DFT results

ErNaS₂ in R3̄m | HSE (remark: 4f levels left out) | computed bandgap: 3.14 eV
CsBaF3 in R3c | r²SCAN0 | computed bandgap: 8.79 eV